Computed values

compound & system & theory & remark & result \\
\hline
Al-terminated (100) surface of CsCl-type NiAl with one S adatom per supercell & surface area per cell: 131 Å² & LAK + Boltzmann transport & the same calculation in r2SCAN missed its lab check on pure metals & degree of diffuse electron scattering, 1 - p (0 when purely specular) 0.186; one surface's contribution to (ρ − ρ0)d in a thick film 2.10 μΩ cm nm; diffuse scattering cross section per defect 21.6 Å²; excess ρ·t over the clean surface for a normalized defect density of 1 nm⁻² 2.44 μΩ cm nm \\
fcc Cu(100) with an ordered (1×1) O monolayer & primitive surface unit cell & LAK + Boltzmann transport & the same calculation in r2SCAN missed its lab check; the layer's order was imposed; the layer has no moiré or disorder to scatter from & degree of diffuse electron scattering, 1 - p (0 when purely specular) 0.003; one surface's contribution to (ρ − ρ0)d in a thick film 0.04 μΩ cm nm \\
bcc Mo(211) with one surface Mo vacancy per cell & 146 Å² surface cell & r²SCAN + Boltzmann transport & this method missed its lab check & degree of diffuse electron scattering, 1 - p (0 when purely specular) 0.648; current-direction-averaged slope of film resistivity versus inverse thickness per surface, thick-film limit 7.44 μΩ cm nm; Δρ·d per surface, thick-film limit, I ∥ [1-1-1] 6.36 μΩ cm nm; Δρ·d per surface, thick-film limit, I ∥ [01-1] 8.51 μΩ cm nm; diffuse scattering cross section per defect 38.7 Å²; excess ρ·t over the clean surface for a normalized defect density of 1 nm⁻² 4.44 μΩ cm nm \\
single N atom adsorbed on the fcc Rh(110) surface in each periodic cell & surface area per cell: 123 Å² & PBEsol + Boltzmann transport & the same calculation in r2SCAN missed its lab check & degree of diffuse electron scattering, 1 - p (0 when purely specular) 0.583; current-direction-averaged slope of film resistivity versus inverse thickness per surface, thick-film limit 3.50 μΩ cm nm; Δρ·d per surface, thick-film limit, I ∥ [1-10] 2.85 μΩ cm nm; Δρ·d per surface, thick-film limit, I ∥ [001] 4.14 μΩ cm nm; diffuse scattering cross section per defect 12.5 Å²; excess ρ·t over the clean surface for a normalized defect density of 1 nm⁻² 0.75 μΩ cm nm \\
hcp Ru(10-11) with 7.6 × 10¹⁴ O atoms/cm², randomly deposited and annealed & mean of 2 samples, cut with its top layer 0.34 Å above the next, 105 Å² surface cell & PBEsol + Boltzmann transport & the same calculation in r2SCAN missed its lab check & degree of diffuse electron scattering, 1 - p (0 when purely specular) 0.881; current-direction-averaged slope of film resistivity versus inverse thickness per surface, thick-film limit 7.98 μΩ cm nm; Δρ·d per surface, thick-film limit, I ∥ [1-210] 8.07 μΩ cm nm; Δρ·d per surface, thick-film limit, I ∥ [10-1-2] 7.89 μΩ cm nm \\